Zn$_2$Fe$_8$Nb$_2$Sc$_3$ (121) surface [I-4]; r2SCAN; surface energy γ 2.11 J/m^2
GaPdMn (0001) surface [P6$_3$/mmc]; r2SCAN; surface energy γ 1.31 J/m^2
Fe$_5$Ti$_4$Gd (101) surface [P4/m]; r2SCAN; surface energy γ 1.77 J/m^2
Cr$_7$Ni$_6$LaO$_{18}$ (3-1-21) surface [R-3]; r2SCAN; surface energy γ 1.50 J/m^2
W$_2$Ir$_2$ZnO$_{10}$ (112) surface [P4$_2$/mnm]; r2SCAN; surface energy γ 1.37 J/m^2
Ca4Y4Mn2Fe3Zr3O24 [Cc], (20-1) surface; r2SCAN; surface energy γ 1.33 J/m^2
Tl$_3$Mn$_4$As$_4$ (001) surface [I4/mmm]; r2SCAN; surface energy γ 0.11 J/m^2
Mo$_3$Ni$_2$O$_8$ (11-24) surface [P6$_3$mc]; r2SCAN (remark: may be polar); surface energy γ 1.51 J/m^2
Cd$_6$Tl$_3$CsTe$_8$ (01-11) surface [P-3m1]; r²SCAN+rVV10; surface energy γ 0.29 J/m^2
mercury titanate (HgTiO$_3$) [R3c], (10-10) face; r2SCAN; surface energy γ 0.94 J/m^2
Sn$_2$Pb$_2$Ca$_3$SrPo$_6$Te$_2$ (010) surface [Fmmm]; r²SCAN+rVV10; surface energy γ 0.38 J/m^2
C11b NbSi2 [I4/mmm], (105) surface; r2SCAN; surface energy γ 1.85 J/m^2
AgZrNSe [Pmn21], (010) surface; r2SCAN; surface energy γ 0.30 J/m^2
Pd$_4$Ni$_3$Mg (113) surface [P4/mmm]; r2SCAN; surface energy γ 1.63 J/m^2
CoLi$_2$ (10-11) surface [R-3m]; r2SCAN; surface energy γ 0.43 J/m^2
HgGa2SnAs4 [I-4], (103) surface; r²SCAN+rVV10; surface energy γ 0.75 J/m^2
CoMnSi$_2$ (010) surface [P2$_1$]; r2SCAN; surface energy γ 1.92 J/m^2
CuKTe (11-23) surface [P6$_3$/mmc]; r²SCAN+rVV10; surface energy γ 0.49 J/m^2
V$_8$CuO$_{20}$ (100) surface [P2/m]; r2SCAN (remark: perhaps lowered by a distortion); surface energy γ 0.23 J/m^2
chromium(II) sulfide (CrS) [P6$_3$/mmc], (110) face; r2SCAN; surface energy γ 0.52 J/m^2
ReMgO$_3$ (101) surface [P-1]; r2SCAN; surface energy γ 1.38 J/m^2
Sr$_6$BiFeB$_6$O$_{18}$ (10-11) surface [R-3]; r²SCAN+U (remark: may be polar); surface energy γ 1.03 J/m^2
Ag$_2$TeS$_3$ (111) surface [Cc]; r²SCAN+rVV10; surface energy γ 0.44 J/m^2
Co$_2$Mn$_3$ (0001) surface [R-3m]; r2SCAN; surface energy γ 2.34 J/m^2